First-principles data

formula & space group & system & theory & remark & result \\
\hline
KTlPb2Br6 & R3 & Sb substituting for Pb (site 1 of 2), 1 in 6 & DFT-r2SCAN & - & net spin moment of the cell 1 μB; largest spin moment on one atom 0.435 μB \\
CrAlF6 & #163 & neutral F vacancy, 48-atom cell & DFT-r2SCAN & - & net spin moment of the cell 19 μB; largest spin moment on one atom 3.194 μB \\
Mg3Zn3S2Te4 & P1 & Bi substituting for Mg (next to 2 S and 2 Te), 1 in 9 & AM05 & - & net spin moment of the cell 0.949 μB; largest spin moment on one atom 0.280 μB \\
Fr2TaSCl5 & #107 & substitutional Se on the Cl site (site 1 of 2), 1 in 20 & PBEsol+SOC & - & net spin moment of the cell 1 μB; largest spin moment on one atom 0.480 μB; largest orbital moment on one atom, in size 0.415 μB \\
defect antifluorite Li6CoO4 & - & substitutional Zn on the Li site (site 2 of 2), 1 in 24 & DFT-r2SCAN & - & net spin moment of the cell 11 μB; largest spin moment on one atom 2.469 μB \\
CmO2 & #225 & substitutional Ta on the Cm site, 1 in 8 & DFT-PBEsol & - & net spin moment of the cell 43 μB; largest spin moment on one atom 5.937 μB \\
Rb2MgFeH6 & #164 & neutral H vacancy, 60-atom cell & SCAN+rVV10 & - & net spin moment of the cell 1 μB; largest spin moment on one atom 1.343 μB \\
stannite-type silver zinc tin sulfide & - & substitutional Cr on the Sn site, 1 in 4 & DFT-r2SCAN & - & net spin moment of the cell 2.002 μB; largest spin moment on one atom 2.289 μB \\
nickel(II) orthosilicate spinel & - & substitutional H on the O site, 12.5% H & DFT-PBEsol & - & net spin moment of the cell 7 μB; largest spin moment on one atom 1.591 μB \\
WPt9Cu2 & #123 & substitutional Fe on the Cu site, 1 in 8 & DFT-PBEsol & doubtful & net spin moment of the cell 4.644 μB \\
Mo2VReTe8 & #44 & neutral native Mo interstitial, 24-atom cell & MS1 & doubtful: the moment doesn't fit the electron count, so bands are partly filled on this k-mesh & net spin moment of the cell 1.003 μB; largest spin moment on one atom 1.436 μB \\
HgNO3I & #62 & neutral Cu interstitial defect, 48-atom cell & r²SCAN+rVV10 & doubtful: the cell isn't fully relaxed & net spin moment of the cell 1 μB; largest spin moment on one atom 0.181 μB \\
Cs5Br3I2 & C2/m & neutral F interstitial, 30-atom cell & DFT-PBEsol & - & net spin moment of the cell 0.978 μB; largest spin moment on one atom 0.151 μB \\
LaCuSe2 & P21/c & P substituting for Se (3-fold site), 1 in 16 & DFT-r2SCAN & doubtful & net spin moment of the cell 0.407 μB; largest spin moment on one atom 0.072 μB \\
MgZnGa4O8 & #12 & neutral Ga vacancy (6-fold site), 28-atom cell & r²SCAN+D3(BJ)-ATM & - & net spin moment of the cell 3 μB; largest spin moment on one atom 0.555 μB \\
fergusonite yttrium niobate & - & substitutional Ru on the Nb site, 1 in 4 & DFT-PBEsol & - & net spin moment of the cell 1 μB; largest spin moment on one atom 0.613 μB \\
Bi2Sb2STe5 & #8 & neutral Sb on the Te site (site 5 of 5), 30-atom cell & PBEsol+D3 & doubtful & net spin moment of the cell 0.002 μB; largest spin moment on one atom 0.000 μB \\
MgY2SiO6 & #148 & neutral Si vacancy, 40-atom cell & r²SCAN+D3(BJ) & - & net spin moment of the cell 4 μB; largest spin moment on one atom 0.536 μB \\
AcYTl2Se4 & #10 & substitutional Hg on the Tl site (site 1 of 2), 1 in 8 & MVS & doubtful & net spin moment of the cell 0.988 μB \\
Rb2KCoH6 & Fm-3m & neutral H vacancy, 40-atom cell & r²SCAN+rVV10 & - & net spin moment of the cell 1 μB; largest spin moment on one atom 0.630 μB \\
M-type yttrium tantalate & - & substitutional Pd on the Y site, 1 in 4 & mBJ & - & net spin moment of the cell 1 μB; largest spin moment on one atom 0.709 μB \\
NaLiBe2As2 & #164 & neutral native Be interstitial, 54-atom cell & DFT-r2SCAN & doubtful: the moment doesn't fit the electron count, so bands are partly filled on this k-mesh & net spin moment of the cell 0.750 μB; largest spin moment on one atom 0.170 μB \\
KMnF4 & P21/c & neutral K interstitial, 24-atom cell & r²SCAN+rVV10 & - & net spin moment of the cell 17 μB; largest spin moment on one atom 3.892 μB \\
Co3C2Se2O10 & C2/m & neutral Co-on-Se antisite, 34-atom cell & DFT-HSE06 & - & net spin moment of the cell 19 μB; largest spin moment on one atom 2.749 μB \\
Nb3Al2C & P4132 & Mn substituting for Nb, 1 in 12 & PBEsol+SOC & doubtful: the moment doesn't fit the electron count, so bands are partly filled on this k-mesh & net spin moment of the cell 2.223 μB; largest spin moment on one atom 2.393 μB; largest orbital moment on one atom, in size 0.025 μB \\
Zn13Fe2S6Se9 & #1 & close pair & DFT-PBEsol & - & net spin moment of the cell 8 μB; largest spin moment on one atom 3.211 μB \\
HBiSe2O6 & #36 & substitutional Ge on the Bi site, 1 in 4 & DFT (LDA) & doubtful: the moment doesn't fit the electron count, so bands are partly filled on this k-mesh & net spin moment of the cell 0.500 μB; largest spin moment on one atom 0.243 μB \\
BiSb5Te9 & #156 & neutral Sb vacancy (site 3 of 5), 45-atom cell & DFT (LDA) & doubtful & net spin moment of the cell 0.000 μB; largest spin moment on one atom 0.000 μB \\
hexagonal InGaO3 & #194 & substitutional Cr on the In site, 1 in 6 & DFT-PBEsol & - & net spin moment of the cell 3 μB; largest spin moment on one atom 2.571 μB \\
MgAl2Se4 & #82 & neutral Al vacancy (site 1 of 2), 35-atom cell & TASK & - & net spin moment of the cell 0.995 μB; largest spin moment on one atom 0.284 μB \\
cubic hafnium(IV) nitride & #220 & substitutional Ir on the Hf site, 1 in 12 & DFT (LDA) & doubtful: the moment doesn't fit the electron count, so bands are partly filled on this k-mesh & net spin moment of the cell 0.884 μB; largest spin moment on one atom 0.352 μB \\
sulfuric anhydride (SO3) & #14 & substitutional Sn on the S site, 1 in 8 & LAK & - & net spin moment of the cell 2 μB; largest spin moment on one atom 0.781 μB \\